Computed values

When the (11-20) facet of magnesium zinc selenide (MgZnSe2) [P3m1] (t_film = 8.3 Å) is calculated with PET-OMat-S (machine-learned potential), the surface energy is 0.3 J/m2. When Y substituting for La in LaAu [Cmcm] (under -0.5% of biaxial strain in the (001) plane, 25% Y) is calculated with DFT-PBEsol, the density of states within about 0.4 eV of the Fermi level is 0.816 states/eV per atom. We ran PBE+D3 on InAlO3 [R3c] and found that its mean electron effective mass is 0.27 m_e. We ran DFT (LDA) on full-Heusler Co2MnSi(110) surface (t_film = 7.8 Å) and found that its surface energy is 2.5 J/m2. When GeSnO4(010) surface [Cmmm] (t_film = 13.3 Å) is calculated with DFT-PBE, the mean distance to the nearest neighbour is 1.956 Å, the distance between the film's outermost nuclei is 12.60 Å and the shortest distance between two atoms is 1.870 Å. We ran PET-MAD-S 1.6 (machine-learned potential) on intermetallic PtCu3(010) surface [C2/m] (t_film = 5.4 Å) and found that its surface energy is 2.0 J/m2. We ran DFT-HSE06 on Zn3STe2(100) surface [I-4m2] (t_film = 4.2 Å) and found that its electron affinity is 3.0 eV. We ran HSE06@PBE on Al3PAs2(010) surface [Imm2] (t_film = 18.0 Å) and found that its computed smallest direct gap is 2.216 eV. When magnesium-site silver in intermetallic MgAl7 [R-3m] (1 of 4 replaced) is calculated with DFT-PBEsol, the lattice constant a is 2.869 Å, the lattice constant c is 56.03 Å, the mean distance from the doped site to its 12 nearest neighbours is 2.911 Å and the change in volume per atom is -1.413 %. We ran ADP (force field) on intermetallic TaCu(11-20) surface [R-3m] (t_film = 5.5 Å) and found that its surface energy is 2.2 J/m2. We ran DFT-r2SCAN on a neutral magnesium-on-gallium antisite defect in intermetallic MgGa3 [P6_3/mmc] (24 atoms per supercell) and found that its mean outward shift of the defect site's first shell of neighbours is 0.025 Å and its largest shift of a host atom is 0.136 Å. When zinc blende aluminum antimonide(110) surface (t_film = 10.9 Å) is calculated with PET-OMAD-S (machine-learned potential), the surface energy is 0.6 J/m2. We ran r²SCAN+D3(BJ) on an ultrathin sheet of SnSSe [C2/m] (number of layers: 2) and found that its ionization energy is 6.5 eV. We ran DFT-r2SCAN on W substituting for V in rutile VO2 [P42/mnm] (1 in 8) and found that its density of states within about 0.4 eV of the Fermi level is 0.357 states/eV per atom, its spin polarisation near the Fermi level is 99.38 %, its net spin moment of the cell is 9 μB and its largest spin moment on one atom is 1.137 μB. When neutral interstitial hydrogen in sodium hydrosulfide (NaHS) [P2_1/m] (36-site supercell, all Δμ = 0 relative to the elemental phases) is calculated with LAK (remark: doubtful: it includes the strain energy of another functional's geometry), the formation energy is 2.1 eV. We ran PET-OMat-S+D3(BJ) (machine-learned potential) on cadmium aluminum gallium selenide (Cd2Al3GaSe8) [C2] and found that its bulk modulus is 38 GPa. When the (100) facet of yttrium scandium indium nitride (Y2ScInN4) [I-4m2] (t_film = 4.8 Å) is calculated with DFT-r2SCAN, the ionization energy is 3.5 eV. When a neutral Si vacancy (site 1 of 2) in NiSi3P4 [I-42m] (32-atom cell, from the pure elements) is calculated with DFT-PBEsol, the formation energy is 2.3 eV. When intermetallic Ti2TaNbRu4 [R-3m] is calculated with DFT-PBEsol, the density of states within about 0.4 eV of the Fermi level is 1.071 states/eV per atom. When HfZr2CN2(10-10) surface [P-3m1] (t_film = 8.4 Å) is calculated with DFT-PBE (remark: doubtful: it includes the strain energy of another functional's geometry), the surface energy is 2.7 J/m2. When niobium tungsten silicide (NbWSi4) [C2/m] is calculated with DFT-PBE, the density of states within about 0.2 eV of the Fermi level is 0.255 states/eV per atom. We ran MACE-MPA-0 (machine-learned potential) on Si3Ge3N8 [C2] and found that its volume is 11 Å³/atom. We ran PET-MAD-S 1.6+D3(BJ) (machine-learned potential) on HgMg2SeTe2(100) surface [Imm2] (t_film = 6.7 Å) and found that its surface energy is 0.5 J/m2. We ran DFT-PBE on nitrogen-site carbon (next to 1 Nb and 1 Ta) in Ta3NbN4O4 [Cm] (dopant: C, 8.33%) and found that its net spin moment of the cell is 0.999 μB and its largest spin moment on one atom is 0.249 μB. We ran DFT-PBEsol on the (001) surface of Al2Si2O7 [C2/c] (4.4 Å film) and found that its ionization energy is 6.3 eV. When intermetallic Cu3Sn(0001) surface [P6_3/mmc] (t_film = 8.5 Å) is calculated with DFT-PBEsol, the surface energy is 1.1 J/m2. We ran DFT-PBEsol on the (001) surface of LiScTe4 [P21/c] (7.0 Å film) and found that its surface energy is 0.2 J/m2. When an ultrathin sheet of BiSbSeTe2 [P2/m] (number of layers: 2) is calculated with r²SCAN+D3(BJ), the ionization energy is 5.1 eV. We ran DFT-PBE on W2GeSi3(110) surface [P4mm] (t_film = 9.2 Å) (remark: doubtful) and found that its density of states within about 0.2 eV of the Fermi level is 0.499 states/eV per atom. When the (110) surface of Mn2AuAl [Pmmm] (6.7 Å film) is calculated with DFT-PBEsol, the density of states within about 0.2 eV of the Fermi level is 0.854 states/eV per atom, the spin polarisation near the Fermi level is -57.53 % and the largest spin moment on one atom is 3.453 μB. We ran DFT-r2SCAN on ZrGe2Si3N8 [Pm] (remark: doubtful: it includes the strain energy of another functional's geometry) and found that its formation energy is -0.9 eV/atom. We ran DFT-HSE06 on Cd2AsCl(11-20) surface [P3m1] (t_film = 8.9 Å) and found that its ionization energy is 5.5 eV.